Simulation summary

| crystal | case | functional | nearest-neighbour Pd–C distance, charge state -1 [Å] | palladium displacement from the lattice site in the -1 charge state [Å] | nearest-neighbour Pd–C distance, charge state -2 [Å] | palladium displacement from the lattice site in the -2 charge state [Å] |
|---|---|---|---|---|---|---|
| 4H-silicon carbide | point defect Pd_Si, site 2b, first coordination shell 4 × C, average site–C distance 1.89 Å | DFT-HSE06 | 2.07 | 0.01 | 2.09 | 0.03 |